## CaCuCo2F8 (Cmmm)
r²SCAN+U shifted to the HSE06 gap results
refractive index n_a at 589 nm: 1.55
refractive index along the b axis at 589 nm: 1.47
refractive index along the c axis at 589 nm: 1.55

## W3Mo (P2/m)
r²SCAN results
shear modulus μ: 152 GPa
Young's modulus: 392 GPa
Poisson's coefficient ν: 0.29
ρ_calc: 17 g/cm^3
bulk modulus: 309 GPa
A^U: 0.05

## ScCo2Ge (Fm-3m)
r²SCAN results
minimum Co–Ge interatomic distance: 2.58 Å
minimum Sc–Co interatomic distance: 2.58 Å

## Ti6SiC4 (Cmcm)
r²SCAN results
remark: metallic, and in good metals electrons carry most of the heat
B/G: 1.38
speed of sound (longitudinal): 9.30 km/s
transverse wave speed c_T: 5.65 km/s
mean sound speed: 6.24 km/s
Debye temperature T_D: 817 K
lower limit of lattice thermal conductivity: 2.2 W/(m K)

## CsAgH2 (I-42d)
r²SCAN results
electric field gradient (EFG) V_zz at hydrogen nuclei: 0.80 ×10²¹ V/m²
electric field gradient asymmetry η at the hydrogen nucleus: 0.01
abs(C_Q) for H: 0.055 MHz
highest ν_NQR(H): 0.042 MHz

## Tl2PbS2 (P-3m1)
r²SCAN+rVV10 results
interband ε_2 at 3 eV: 15
interband ε_2 at 5 eV: 8.3

## Rb2TeF7 (C2/c)
r²SCAN results
net magnetization: 0.0 μ_B/atom

## Pd8Ge2Bi (C2/m)
r²SCAN results
bulk modulus B: 136 GPa